Simulation summary

Crystal	Space group	Case	experiment	Functional	Remark	Formation energy [eV/atom]
CaCdPCl	Pmm2, #25	-	-	PBE	-	-0.99
Ga₂SbB₃N₆	P3m1, #156	-	-	PET-OMat-S (machine-learned potential)	-	-0.17
Ti₄CN₃	C2/m, #12	-	-	PET-MAD-S 1.6 (machine-learned potential)	-	-1.79
Y₂TaPO₈	Cm, #8	-	-	r2SCAN	doubtful: it includes the strain energy of another functional's geometry	-3.11
Al₂GaP₂As	P3m1, #156	-	-	PBEsol	-	-0.48
rock-salt HfN	Fm-3m	-	formation enthalpy = -88.2 kcal/mol (B1, 298 K)	r2SCAN	doubtful: it includes the strain energy of another functional's geometry	-1.89
PbSi₅Ge₆	P3m1, #156	-	-	r2SCAN	doubtful: it includes the strain energy of another functional's geometry	0.12
ordered Zr₀.₅Hf₀.₅Si	P2₁/m, #11	-	-	RPBE	doubtful: it includes the strain energy of another functional's geometry	-0.84
LuLaCrGa₆	F4̄3m, #216	-	-	PET-OMat-S (machine-learned potential)	-	-0.42
KAg₂BN₂	I4/mmm, #139	-	-	PET-OMat-S (machine-learned potential)	-	0.05
TiW₃Al₂C₂	P3̄m1, #164	P3̄m1 site ordering, fraction of unlike pairs = 17%	-	MACE-MPA-0 (machine-learned potential)	-	-0.25
Cd₂AlO₄	Fd3̄m, #227	-	-	PBE	-	-1.45
Cd₃SSeTe	P3m1, #156	-	-	TPSS	-	-0.51
Mo₆NiSe₈	R3̄, #148	-	-	PBE	doubtful: it includes the strain energy of another functional's geometry	-0.41
KLaZr₂O₆	P4/mmm, #123	-	-	PBE	-	-3.18
TiWCN	P3, #143	-	-	PW91	doubtful: it includes the strain energy of another functional's geometry	-0.70
VMnC	I4̄m2, #119	-	-	PET-OMat-S (machine-learned potential)	-	-0.21
ordered Ta₀.₅Nb₀.₅TeSe	-	2D form	-	PBEsol	-	-0.60
WCrB₈	C2/m, #12	-	-	RPBE	doubtful: it includes the strain energy of another functional's geometry	-0.18
ordered In₀.₃₇₅Ga₀.₆₂₅P	P3m1, #156	-	-	PBE	-	-0.31
Sc₂AlN₃	C2/m, #12	-	-	PBEsol	doubtful: it includes the strain energy of another functional's geometry	-2.00
SnVSeTe₃	P3m1, #156	-	-	rev-vdW-DF2	-	-0.15
LaTaO₂S₂	R3̄m, #166	-	-	r2SCAN	doubtful: it includes the strain energy of another functional's geometry	-2.36
ordered In₀.₇₅Al₀.₂₅Sb	Pmmm, #47	-	-	PBEsol	-	0.08
spinel Lu₂CdS₄	-	-	-	optB88-vdW	-	-1.91
Ba₂Hf₂As₃Br₃	P6̄m2, #187	-	-	PET-OMat-S (machine-learned potential)	-	-1.22
ordered Mg₀.₅Cd₀.₂₅Zn₀.₂₅O	C2/m, #12	-	-	PBE+D3(BJ)	doubtful: it includes the strain energy of another functional's geometry	-1.92
ZrPtS₂Se₂	P2/m, #10	-	-	PBE+D3(BJ)	-	-0.88
ordered Ga₀.₅Al₀.₅N	P3m1, #156	-	-	r2SCAN	-	-1.14
CuBe₂As₂	P3̄m1, #164	-	-	r2SCAN	doubtful: it includes the strain energy of another functional's geometry	0.03
RbK₂Fe₂F₇	I4/mmm, #139	-	-	PBE+U	-	-2.84
ordered Mg₀.₇₅Zn₀.₂₅O	R3̄m, #166	-	-	r2SCAN	doubtful: it includes the strain energy of another functional's geometry	-2.67